Simulation summary

When Li4NI in No. 129 is calculated with DD-r2SCANH, the calculated electronic band gap is 2.0 eV.
We ran hybrid DFT (HSE06) on NiPdO2 in I4122 (remark: doubtful: it includes the strain energy of another functional's geometry) and found that its formation energy per atom is -0.9 eV/atom.
We ran DFT-PBEsol on TiNb2TaN4 in No. 156 and found that its bulk modulus B is 325 GPa.
When MnAlGe (manganese aluminum germanide) in No. 62 is calculated with hybrid DFT (HSE06), the calculated smallest direct gap is 2.000 eV.
When Ca2GaSi3 in Pmm2 is calculated with HISS+SOC, the calculated electronic band gap is 0.0 eV.
We ran PET-OMat-S (machine-learned potential) on GaSrB2O6 in No. 148 (ε_biax = +0.5% in the (0001) plane) and found that its atomic volume is 12 Å³ per atom.
We ran N12 on BaNb2O6 (barium metaniobate) in No. 55 (remark: doubtful) and found that its m_h* (harmonic average over directions) is 2.003 m₀.
We ran DFT (r2SCAN) on CuBaSi in No. 194 and found that its ab-plane electron-phonon resistivity at 300 K is 20.57 micro-ohm cm, its phonon contribution to the c-axis resistivity at 300 K is 106.3 micro-ohm cm, its electron-phonon coupling strength λ is 0.448 and its mean free path of electrons at 300 K is 5.385 nm.
We ran DFT-PBEsol on InBiS3 in No. 148 and found that its atomic volume is 24 Å³ per atom.
We ran BEEF-vdW on Cu2MgBaP2 in No. 164 and found that its formation energy per atom is -0.6 eV/atom.
When ZnBeSe2 in No. 122 (in the unit cell of BeCdSe2) is calculated with DFT (r2SCAN), the mean distance to the closest neighbouring atom is 2.389 Å and the average Zn-site bond length (4 nearest neighbors) is 2.539 Å.
When InZr4AlC2 in No. 187 (in the unit cell of MgZr4InC2) is calculated with DFT (r2SCAN), the room-temperature resistivity is 21 micro-ohm cm.